With r2SCAN+rVV10, we obtain for tetrakis(dimethylamido)hafnium adsorbed on a full inhibitor layer of bis(dimethylamino)dimethylsilane (bound by SiMe2(NMe2)2 → SiC6H17N2* + ½ H2; 1.9 per nm²), less one molecule per cell, on clean Ru(0001) surface (surface cell area 1.57 nm²) a shortest H–Ru distance between the molecule and the surface (H in the molecule, Ru in the surface) of 2.39 Å, a height of the precursor Hf atom above the topmost heavy atom of the undisturbed layer of 0.5 Å and a net Bader charge on the adsorbed molecule of -0.06 e.